DFT results

Task: estimate the HISS result for TiGaSi [Cmcm] (at 12 GPa).
Answer: DOS near EF (about ±0.2 eV) 0.279 states/eV per atom